formula, symmetry, system, method, remark, result
non-crystalline Ga-Zn oxide of metal composition Ga:Zn = 1:5, -, "O atom (bonded to 4 Zn; 2.92 Å from the defect) at interstitial H (charge -1; as H on metal; nearest metals Zn at 1.7 Å, Zn at 2.0 Å, Zn at 2.4 Å, Zn at 2.5 Å and Zn at 2.9 Å)", LAK on r2SCAN geometries, "such values missed their lab check; a learned potential made the glass; usually not the lowest form at this charge; the sign means little, as η is near 1", quadrupole coupling C_Q of ¹⁷O 2.18 MHz
"Mg and Zr co-doped wurtzite GaN (16.7% and 16.7% of cation sites, respectively)", -, "biaxially strained (0%) (0001) film, single Ga32Mg8Zr8N48 SQS, coherent polarization reversal through the layered hexagonal phase", HSE06 on r2SCAN+rVV10 geometries, not checked against measurements, switching barrier 337.0 meV per formula unit
CH3CHCH2 on Al-terminated D0₂₃-ZrAl3(110), -, -, detailed balance with unit sticking on rev-vdW-DF2, this method missed its lab check on binding energies, log10 of the desorption rate constant in s⁻¹ (200 °C) 7.8; log10 of the desorption rate constant in s⁻¹ (300 °C) 9.4; log10 of the desorption rate constant in s⁻¹ (400 °C) 10.6
ordered Hf0.5Zr0.5O2, "Pc, #7", "complex of titanium incorporated on the hafnium sublattice and fluorine incorporated on the oxygen sublattice, polar o-phase, (001) planes stacked Hf/Zr/Hf/Zr, q = +2, spin state S = 1/2, O site with a first shell of 1 Hf + 2 Zr at d_avg = 2.11 Å, local symmetry ~C1", r2SCAN on HSE06 geometries, -, net spin on all the F atoms 0.00 electrons; net spin on all the Hf atoms -0.01 electrons; net spin on all the O atoms 1.05 electrons; net spin on all the Ti atoms -0.03 electrons; net spin on all the Zr atoms -0.01 electrons
non-crystalline In-Zn oxide of metal composition In:Zn = 1:3, -, "H atom (neighbours Zn at 1.66 Å (which has 3 O), In at 2.01 Å (3 O); nearest O at 2.53 and 2.56 Å) at an O vacancy holding one H (charge -1; as H on metal; the missing O was bonded to 1 In and 3 Zn; nearest metals In at 1.5 Å, Zn at 1.8 Å, Zn at 1.9 Å, Zn at 2.2 Å and In at 3.3 Å)", HSE06 on r2SCAN geometries, "such values missed their lab check, which had only other elements; a learned potential made the glass; it may ionize in a larger cell; metals trap two of the electrons, and in HSE06 such forms are almost never as stable as charge +1", quadrupole coupling C_Q of ²H 0.055 MHz; field-gradient asymmetry η 0.27
bare monoclinic HfO2(001), -, "surface Hf atom (bonded to 6 O, and to O of the adsorbate; 1.2 Å below the adsorbate-free surface's top heavy atom) beside intact adsorbed CO2, coverage 0.95 per nm²", r2SCAN ΔSCF on r2SCAN+rVV10 geometries, "its lab check passed, but had no case like this; the surface is metastable, as it has a lower form; less sure for a transition metal in a compound", core-level Hf 4f7/2 binding-energy shift (relative to the substrate's own line) 0.32 eV; initial-state part of the Hf 4f7/2 shift (relative to the substrate's own line) 0.15 eV; final-state (screening) part of the Hf 4f7/2 shift (relative to the substrate's own line) 0.17 eV
the reaction MoH2Cp2* → MoH2(Cp)* + (Cp)* on Mo(321) precovered with 1.8 (Cp) per nm², -, 1.67 nm² cell, RPBE//rev-vdW-DF2, "the barrier may be far too high, as the path may not begin at the reactant's lowest pose; any barrier to entering the layer is left out", energy of the transition state relative to the gas-phase reactant 0.09 eV
the reaction Ti(N(CH3)2)2Cl2* → Ti(CH3NCH2)(N(CH3)2)Cl2* + H* on Si/Ti-terminated C54-TiSi2(131) (axes a < b < c), -, -, RPBE//rev-vdW-DF2, this method puts whole depositions too far uphill, reaction energy (each species adsorbed separately) 0.04 eV
non-crystalline Ga-Zn oxide of metal composition Ga:Zn = 5:1, -, "O atom (bonded to 2 Ga and 1 Zn; 2.59 Å from the defect) at interstitial H (charge -1; as H on metal; nearest metals Zn at 1.7 Å, Ga at 1.7 Å, Ga at 2.6 Å, Ga at 2.6 Å and Ga at 3.3 Å)", r²SCAN, "not checked against measurements; a learned potential made the glass; usually not the lowest form at this charge; without the cell's charged background, about 0.2 eV higher per unit of positive charge; with the core hole its sign may differ", initial-state O 1s binding-energy shift (relative to its element's mean in the defect-free film) -0.05 eV; initial-state O 1s binding-energy shift (relative to the same atom without the defect) -0.28 eV
"GaAlAs2:Zn (P-4m2, 12.5% of Ga sites, [Zn] = 1.4×10²¹ cm⁻³)", -, "long-range-ordered alloy, regularly spaced neutral dopants, constrained to the pristine r2SCAN cell, no SO coupling", r²SCAN, the same calculation in HSE06 missed its lab check, rise of the absorption edge (undoped host with as many holes in rigid bands) 0.392 eV; optical effective mass (undoped host with as many holes in rigid bands) 0.510 m_e; unscreened plasma energy (undoped host with as many holes in rigid bands) 1.92 eV
orthorhombic Sb2Se3, "Pnma, #62", "silicon incorporated on the selenium sublattice, 4c Wyckoff site, 3-fold coordinated by antimony at 2.87 Å on average, optimal growth conditions for incorporation, silicon and selenium chemical potentials of -0.54 and -0.48 eV relative to the pure elements", r2SCAN+rVV10 with HSE06 band edges, not checked against measurements, formation energy with Fermi level at valence band top (charge +4) -0.33 eV; formation energy with Fermi level at valence band top (charge +3) 0.52 eV; formation energy with Fermi level at valence band top (charge +2) 0.66 eV; formation energy with Fermi level at valence band top (charge +1) 1.70 eV; formation energy with Fermi level at valence band top (charge 0) 2.03 eV; formation energy with Fermi level at valence band top (charge -1) 3.28 eV
amorphous In-Ga-Zn oxide (In:Ga:Zn = 1:3:6), -, "Ga atom (bonded to 4 O; 3.25 Å from the defect) at an O vacancy holding one H (charge +1; as H on metal; the missing O was bonded to 1 Ga and 3 Zn; nearest metals Ga at 1.8 Å, Zn at 2.0 Å, Zn at 2.3 Å, Zn at 2.8 Å and Ga at 3.4 Å)", r²SCAN, such values missed their lab check; a learned potential made the glass, quadrupole coupling C_Q of ⁷¹Ga 18.1 MHz; field-gradient asymmetry η 0.64
"sphalerite-structure Al0.75Sc0.25N:(Zn,Hf) with 8.33 at.% Zn and 8.33 at.% Hf relative to all cations", -, "fully relaxed, single Al28Sc12Hf4Zn4N48 SQS", r2SCAN+rVV10, -, effective coordination number of Hf 3.9; mean bond length of Hf 2.039 Å; effective coordination number of N 3.8; mean bond length of N 1.958 Å
non-crystalline In-Ga oxide of metal composition In:Ga = 1:2, -, "In atom (neighbours O at 2.11, 2.13, 2.25, 2.26, 2.27 and 2.50 Å; nearest metal Ga at 3.10 Å; 4.33 Å from the defect) at an O vacancy holding one H (charge 0; as H on metal; the missing O was bonded to 4 Ga; nearest metals Ga at 1.7 Å, Ga at 2.0 Å, Ga at 2.1 Å, Ga at 2.1 Å and Ga at 3.3 Å)", LAK on r2SCAN geometries, not checked against measurements; a learned potential made the glass; the isotropic part lacks core polarization; this form is never the stable one in HSE06, isotropic ¹¹⁵In hyperfine coupling 160 MHz; principal ¹¹⁵In hyperfine value (smallest in size) 156 MHz; principal ¹¹⁵In hyperfine value (middle in size) 156 MHz; principal ¹¹⁵In hyperfine value (largest in size) 167 MHz
dissociation of adsorbed SiH3CH3 into adsorbed CH3 and SiH3 on the Si-terminated (112) surface of tetragonal MoSi2 carrying 12.1 O atoms per nm², -, periodic surface cell of 1.24 square nanometres, harmonic transition-state theory on optB88-vdW//rev-vdW-DF2, "the same calculation in rev-vdW-DF2 missed its lab check on clean surfaces' barriers; the layer has a lower arrangement that the search missed; the surface itself rearranges; may include a further rebuilding of the surface; only an estimate, as no saddle converged", "log10 of the reaction probability per collision from the gas (300 °C, if the layer doesn't block it) -11.8"
"Ge(111), with one H on each top Ge atom", -, "etch step (*Ge)GeHF2 + HCl(g) → *GeH + GeHClF2(g) (HCl breaking the last Ge-Ge back bond), 1.25 nm² cell", transition-state theory on r2SCAN+rVV10, this method missed its lab check on barriers, "log10 of the rate of crossing the barrier in s⁻¹ (from the gas at 1 Torr, per free site, 25 °C) -17.7; log10 of the rate of crossing the barrier in s⁻¹ (from the gas at 1 Torr, per free site, 250 °C) -8.8; log10 of the rate of crossing the barrier in s⁻¹ (from the gas at 1 Torr, per free site, 600 °C) -3.9; log10 of the rate constant of crossing the barrier in s⁻¹ (from the adsorbed state, 25 °C) -12.6; log10 of the rate constant of crossing the barrier in s⁻¹ (from the adsorbed state, 250 °C) -2.0; log10 of the rate constant of crossing the barrier in s⁻¹ (from the adsorbed state, 600 °C) 3.6"
InAlP2 (P-4m2) with Ge on 12.5% of the In sites (1.4×10²¹ cm⁻³), -, "ordered alloy, periodic array of neutral dopants, at the undoped r2SCAN lattice, no spin-orbit coupling", HSE06 on r2SCAN geometries, not checked against measurements, calculated mean energy of the majority-spin impurity band in the gap (above the valence band edge) 1.81 eV; calculated bottom of the majority-spin impurity band in the gap (above the valence band edge) 1.38 eV; calculated top of the majority-spin impurity band in the gap (above the valence band edge) 1.91 eV; filling of the majority-spin impurity band in the gap 100 %; share on Ge of the majority-spin impurity band in the gap 29 %; share on Ge's neighbors of the majority-spin impurity band in the gap 42 %
Ga2O3 (amorphous), -, "O atom (bonded to 3 Ga at 1.81 to 2.09 Å), non-defective cell, melt-quench realization 5", r²SCAN, "such values missed their lab check; a learned potential made the glass; the sign means little, as η is near 1", quadrupole coupling C_Q of ¹⁷O -5.11 MHz; field-gradient asymmetry η 0.91
Sc-doped antipolar orthorhombic Pbca ZrO2 with 12.5% Sc on the cation sites and 3.12% charge-compensating O vacancies on the O sites, -, "coherent with the (111) plane of the polar phase at 0% biaxial strain, in its own most stable orientation, one SQS supercell (Zr28Sc4O62)", LDA, not checked against measurements; the polar phase is strongly distorted, energy relative to the polar Pca21 film -1.3 meV per formula unit
the reaction WCl6(g) + 3/2 Si2H6(g) → W(s) + 3 SiCl2(g) + 9/2 H2(g), -, -, ωB97M(2) with measured sublimation enthalpies, the same calculation in ωB97M-V missed its lab check, reaction enthalpy at 298 K -0.14 eV
interstitial oxygen near the interface between Si2N2O and Si(001), -, "0.3 Å on the Si side of interface 2, coordinated by 2 Si at charge 0 and by 2 Si at charge -2", HSE, one site in one model; its rebonding leaves an atom further out short of a bond; the defect moves or rebonds away from this site; this method missed its lab check, effective correlation energy U (charge -1) -2.10 eV
MoP, P-6m2, "Cd migration by the vacancy mechanism, on P's site, paired with a vacancy of P", r²SCAN, not checked against measurements, solute-vacancy binding energy (positive if they attract) 0.07 eV
4H-SiC, "P63mc, #186", "complex of oxygen incorporated on the carbon sublattice and magnesium incorporated on the silicon sublattice, 4H polytype, charge -1, Cs symmetry, local vibrational mode: the only one, in a phonon gap", RPBE at r2SCAN's lattice, "its lab check passed, but had no case like this", harmonic wavenumber 621 cm-1
nitrided SiO2 on the polar faces of 4H-SiC, -, C atom (bonded to 3 Si at 1.79 to 1.83 Å; 0.0 Å from the defect's centre; 0.9 Å into the 4H-SiC from the interface at the C face (000-1) of 4H-SiC) at a C dangling bond (backed by three Si) (charge -1; 0.9 Å into the 4H-SiC from the interface at the C face (000-1) of 4H-SiC) in a stack, PBEsol ΔSCF on HSE06 geometries, atoms' shifts narrowly missed their lab check; one small model of the interface, core-level C 1s binding-energy shift (relative to the same atom without the defect) -2.09 eV; initial-state part of the C 1s shift (relative to the same atom without the defect) -1.67 eV; final-state (screening) part of the C 1s shift (relative to the same atom without the defect) -0.42 eV